DFT results

MnTe (Cmc21), +1.5% uniaxial strain along [010] by DFT-PBEsol => highest spin magnetic moment among all atomic sites 4.038 μB; vs experiment: unstrained MnTe (NiAs type, P63/mmc): ordered moment = 5 μB (for Mn)
TiNbN2 (titanium niobium nitride) (P4/mmm), +1.6% equibiaxial strain in (110) by DFT-r2SCAN => unit cell dimension a 3.085 Å, lattice constant c 4.393 Å, D_calc 6.707 g/cm³, ⟨d_NN⟩ 2.157 Å, shortest Ti–neighbor distance in the first coordination shell 2.157 Å, maximum first-shell bond length around titanium 2.205 Å
ZnMn2Te4 (zinc manganese telluride) (Fd-3m) by DFT-PBE => average volume per atom 27.3 Å³ per atom
TiVW2N2 (titanium vanadium tungsten nitride) (C2221) by DFT (LDA) => density of states within about 0.4 eV of the Fermi energy 0.434 states/eV per atom
Pd3NiGe4 (Pm), at 10 GPa by DFT-PBEsol => average volume per atom 14.3 Å³ per atom
Sb2Se3, nanosheet, uniaxial strain of +1% parallel to the shortest primitive vector by PET-MAD-S 1.6+D3(BJ) (machine-learned potential) => energy relative to the unstrained structure 0.472 meV/atom, in-plane uniaxial stress (+ tensile, − compressive) 0.411 N/m
Fe2HfO4 (Fd-3m) by PET-OMat-S (machine-learned potential) => B_0 138 GPa
GeSiO4 (P21/c), +1% uniaxial strain along [010], other dimensions held by DFT-PBEsol => hole conductivity effective mass (directional harmonic mean) 1.290 mₑ, energy relative to the unstrained structure 0.886 meV/atom, uniaxial stress (tension positive) 3.479 GPa
ZnSnO3 (zinc tin oxide) (R3c) by rev-vdW-DF2 (remark: doubtful) => hole conductivity effective mass (directional harmonic mean) 2.887 mₑ
Hg2S3SeZn2 (P3m1) by DFT-PBE => average volume per atom 24.3 Å³ per atom
BaN2Si (R3m) by rSCAN => electron band mass 0.26 mₑ
SrAl2PbO6 (strontium aluminum lead oxide) (I-42m), keeping the SrAl2TiO6 lattice by DFT-r2SCAN => electron band mass 0.33 mₑ
HfSi4C5 (I-4) by DFT-PBE => hole conductivity effective mass (directional harmonic mean) 1.274 mₑ
ReS3TaTe (P3m1) by r2SCAN+D3(BJ)-ATM => density of states within about 0.2 eV of the Fermi energy 0.704 states/eV per atom
GeSi2N4 (Pm), -3% biaxial strain in the (100) plane by DFT-PBEsol => energy relative to the unstrained structure 26.88 meV/atom, average of the two in-plane principal stresses (tension taken as positive) -13.27 GPa
Al3As2Sb (I-4m2), Imm2 order by DFT-r2SCAN => average volume per atom 25.0 Å³ per atom